| formula | symmetry | system | theory | remark | substitution energy [eV] |
|---|---|---|---|---|---|
| TiMoSiGe | Pmm2, no. 25 | Bi_Ge center, 1/8 substitution | PBEsol | - | 1.75 |
| Ta2AlC MAX phase | P63/mmc | Ir substituting for Ta, 1 in 16 | optB86b-vdW | doubtful: it includes the strain energy of another functional's geometry | 2.05 |
| Zr5InPb3 | P6_3/mcm, no. 193 | Cd_In center, 1/4 substitution | r2SCAN | - | 0.45 |
| Hf4CuGaC2 | P-6m2, no. 187 | Zn_Cu center, 1/4 substitution | PBEsol | - | -0.38 |
| La6SiGe2Se3 | P-1, no. 2 | Sn_Ge center, 1/6 substitution | PBEsol | - | 0.44 |
| AlB6N7 | C2 | Ga substituting for B (site 3 of 3), 1 in 24 | optB88-vdW | doubtful: it includes the strain energy of another functional's geometry | 3.37 |
| MgSc2Al9 | P4/mmm, no. 123 | W_Sc center, 1/8 substitution | LDA | doubtful: it includes the strain energy of another functional's geometry | 2.17 |
| NiSi | Pmmn, no. 59 | Al_Ni center, 1/16 substitution | N12 | - | 2.35 |